DFT results

compound & case & theory & remark & result \\
\hline
amorphous Si3N4 with 4.3 NH2 and 4.3 NH per nm² & tricarbonyl(cycloheptatriene)molybdenum adsorbed on a full inhibitor layer of acetic acid (bound by AcOH + NH2* → C2H3O2* + NH3; 4.3 per nm²), 1.16 nm² cell, gas at 10 Pa & transition-state theory on ωB97M-V//r2SCAN+rVV10 & not checked against measurements; one patch of a glass that a learned potential made; the slab has a lower form; with estimated vibrations & log10(θ) at adsorption-desorption equilibrium for the intact molecule, 250 °C, reactions ignored -5.6 \\
W(110) (clean surface) & HfCl4 adsorbed on a full inhibitor layer of methanesulfonic acid (bound by MeSO3H → CH3SO3* + ½ H2; 6.1 per nm²), at a gas pressure of 10 Pa, in a 1.48 nm² simulation cell & transition-state theory on r2SCAN+rVV10 & not checked against measurements; with estimated vibrations & log10(θ) at adsorption-desorption equilibrium for the intact molecule, 250 °C, reactions ignored -4.2 \\
a-Al2O3 with a surface OH coverage of 7.2 per nm² & tetrakis(dimethylamido)hafnium adsorbed on a full inhibitor layer of bis(dimethylamino)dimethylsilane (bound by SiMe2(NMe2)2 + H* → SiC4H12N* + C2H7N; 1.8 per nm²), less one molecule per cell,, at a gas pressure of 10 Pa, in a 1.11 nm² simulation cell & transition-state theory on r2SCAN+rVV10 & not checked against measurements; crowded by its periodic images; one patch of a glass that a learned potential made; the slab has a lower form; with estimated vibrations & log10(θ) at adsorption-desorption equilibrium for the intact molecule, 250 °C, reactions ignored -4.7 \\
Ru(0001) (clean surface) & HCOOH adsorbed, at a gas pressure of 10 Pa, in a 1.01 nm² simulation cell & transition-state theory on rev-vdW-DF2//r2SCAN+rVV10 & this method missed its lab check on desorption & log10(θ) at adsorption-desorption equilibrium for the intact molecule, 250 °C, reactions ignored -4.8 \\
methylated amorphous SiO2 with 2.8 × 10¹⁴ Si-CH3/cm² and 1.4 × 10¹⁴ OH/cm² (SiOCH model) & bis(ethylcyclopentadienyl)ruthenium adsorbed on a full inhibitor layer of bis(dimethylamino)dimethylsilane (bound by SiMe2(NMe2)2 + H* → SiC4H12N* + C2H7N; 0.7 per nm²), at a gas pressure of 10 Pa, in a 1.45 nm² simulation cell & transition-state theory on rev-vdW-DF2//r2SCAN+rVV10 & not checked against measurements; one patch of a glass that a learned potential made; the slab may have a lower form; with estimated vibrations & log10(θ) at adsorption-desorption equilibrium for the intact molecule, 250 °C, reactions ignored -8.4 \\
Mo(110) (clean surface) & MoCl5 adsorbed on a full inhibitor layer of imidazole (bound by imidazole → C3H3N2* + ½ H2; 5.9 per nm²), at a gas pressure of 10 Pa, in a 1.54 nm² simulation cell & transition-state theory on r2SCAN+rVV10 & not checked against measurements; each molecule is taken to wait as the bound ion; the adsorbed precursor is ionized, so this holds only at about one per cell; with estimated vibrations & log10(θ) at adsorption-desorption equilibrium for the intact molecule, 400 °C, reactions ignored 0.0 \\
bare Cu(111) & pyrrole adsorbed, 0.88 nm² cell, gas at 10 Pa & transition-state theory on r2SCAN+rVV10 & - & log10(θ) at adsorption-desorption equilibrium for the intact molecule, 250 °C, reactions ignored -3.8 \\
amorphous HfO2 with 6.7 OH per nm² & (cyclopentadienyl)tris(dimethylamido)hafnium adsorbed on a full inhibitor layer of 1,3-dimethylimidazol-2-ylidene (bound by IMe + H* → C5H9N2*; 0.8 per nm²), 1.19 nm² cell, gas at 10 Pa & transition-state theory on HSE06-D3(BJ)//r2SCAN+rVV10 & not checked against measurements; it binds more strongly between the inhibitors; one patch of a glass that a learned potential made; with estimated vibrations & log10(θ) at adsorption-desorption equilibrium for the intact molecule, 250 °C, reactions ignored -7.1 \\